Simulation summary

unsupported 8-cation-layer Hf0.5Zr0.5O2 (100) slab cleaved from the tetragonal P42/nmc phase, indexed on a 3.6 × 3.6 × 5.2 Å cell, Hf and Zr in alternate planes, with 2 × (O replaced by 2 F) on each face per 37 Å² cell by LDA on r2SCAN+rVV10 geometries (remark: not checked against measurements; it may have no barrier to the lower form; rough, as the bare film leaves this phase; only metastable) -> reaction energy relative to the bare film per O replaced by 2 F, consuming HF and releasing H2O (negative if favorable) -2.131 eV
one Ru atom on substrate-free monolayer 1H-WSe2 with one vacant W site by rev-vdW-DF2 on r2SCAN+rVV10 geometries (remark: the same calculation in r2SCAN+rVV10 missed its lab check; the saddle is unconfirmed) -> saddle-point energy for permeation relative to the free atom -4.78 eV, energy difference between the penetration transition state and an adatom on the pristine sheet, positive if the transition state is higher -2.27 eV
H interstitial in amorphous In-Ga-Zn-O (In:Ga:Zn = 2:1:3), 162-atom sample no. 4, Fermi level at the conduction band minimum, against ½H2 by r2SCAN (remark: a learned potential made the glass; not checked against measurements; the trap may ionise in a larger cell) -> E_form at the most stable site (OH beside 2 trapped e⁻, q = -1) 0.34 eV
Mg-Si co-doped wurtzite GaN with 12.5% Mg and 12.5% Si on the cation sites, stress-free, one quasi-random Ga36Mg6Si6N48 cell, single domain by PBEsol (remark: not checked against measurements) -> piezoelectric coefficient e33 0.86 C/m2, piezoelectric coefficient e31 -0.44 C/m2, piezoelectric coefficient e15 -0.30 C/m2, thin-film piezoelectric stress constant e31,f (clamped) -0.67 C/m2
perovskite SrTiO3 with 1 Ba for Sr in 4 formula units, (111) film at 0% biaxial strain, space group Pm, pseudocubic axes a ≤ b ≤ c, single domain at 0 K and fixed strain by PBEsol (remark: the same calculation in r2SCAN+rVV10 missed its lab check; for one orientation of the dopants; seems to include a switch that may be irreversible; the cell is polar, so this may be a frozen ferroelectric's response; omits the quantum motion that keeps real SrTiO3 non-polar) -> out-of-plane εr between E = −1 and +1 MV/cm 373, field-induced polarization perpendicular to the film at 1 MV/cm, for the stiffer field polarity 21.55 μC/cm2, out-of-plane Wst at 1 MV/cm (stiffer field polarity) 4.38 J/cm³
an isolated pair of neutral Ca and Cd atoms, lowest electronic state found, relative to the separate atoms by scalar-relativistic Hartree-Fock (remark: not checked against measurements) -> pair interaction energy at an interatomic distance of 1.2 Å 67.47 eV, pair interaction energy at an interatomic distance of 1.3 Å 47.49 eV, pair interaction energy at an interatomic distance of 1.4 Å 33.92 eV, pair interaction energy at an interatomic distance of 1.5 Å 24.64 eV, pair interaction energy at an interatomic distance of 1.6 Å 18.15 eV, pair interaction energy at an interatomic distance of 1.8 Å 10.26 eV
uncovered (111) face of iridium, surface Ir atom (bonded to 9 Ir, and to Si of the adsorbate; 0.1 Å above the adsorbate-free surface's top heavy atom) beside reacted trisilylamine (split into H3NSi3 (on Ir) and 6 × H (on Ir)), coverage 0.98 per nm² by r2SCAN+rVV10 (remark: other products may be lower) -> shortest Ir–Ir bond length 2.65 Å, longest Ir–Ir bond 2.79 Å, Ir–Si(ads) bond length 2.31 Å
vacant O site near the boundary between non-crystalline ZrO2 and non-crystalline SiO2, 1.2 Å into the amorphous ZrO2 from interface 1, total charge +1, reaction: H in the O vacancy → the vacancy + H on a nearby anion by HISS (remark: one path at one site in one model; an end point may not be fully relaxed; the products have a lower arrangement; not checked against measurements) -> energy of the final state relative to the initial state 2.51 eV
α-cristobalite SiO2(101) with 4.9 single silanols per nm², etch step (*O)2SiCl2 + HF(g) → (*O)SiCl2F + *OH (HF breaking the Si-O back bond; once the site has reacted with 1 HCl), 1.63 nm² cell by transition-state theory on HSE06-D3(BJ)//r2SCAN+rVV10 (remark: r2SCAN+rVV10 missed its lab check on barriers) -> log₁₀[r(1 Torr, 25 °C)/s⁻¹] for reaction from the gas phase (r per free site) -16.5, log₁₀[r(1 Torr, 250 °C)/s⁻¹] for reaction from the gas phase (r per free site) -8.5, log₁₀[r(1 Torr, 600 °C)/s⁻¹] for reaction from the gas phase (r per free site) -4.2, log10(k/s⁻¹) for barrier crossing from the adsorbed state at 25 °C -15.9, log10(k/s⁻¹) for barrier crossing from the adsorbed state at 250 °C -3.9, log10(k/s⁻¹) for barrier crossing from the adsorbed state at 600 °C 2.4
gas-phase reaction [Pb(OH)2]2 → 2 Pb(OH)2 by ωB97M(2)//PBE0-D3(BJ) (remark: not checked against measurements) -> dissociation enthalpy at 298 K 166.3 kJ mol⁻¹
monoclinic hafnium oxide, carbon-for-oxygen substitution (C_O), on the O site with 4 Hf neighbours at a mean 2.20 Å, net spin 0 μB at charge 0 and 1 μB at charge -1 by r2SCAN (remark: one charge is never the lowest (negative U); the spin is unsure; a lower electronic state was found; the host also self-traps holes; such energies were too low in their lab check) -> vertical photoluminescence energy for hole capture at charge -1 0.25 eV
an isolated pair of neutral B and Cl atoms, lowest electronic state found, spin-unrestricted by scalar-relativistic r2SCAN -> ⟨S²⟩(R = 0.07 Å) 6.00, ⟨S²⟩(R = 0.1 Å) 6.00, ⟨S²⟩(R = 0.125 Å) 2.01, ⟨S²⟩(R = 0.15 Å) 2.00, ⟨S²⟩(R = 0.2 Å) 2.00, ⟨S²⟩(R = 0.25 Å) 2.00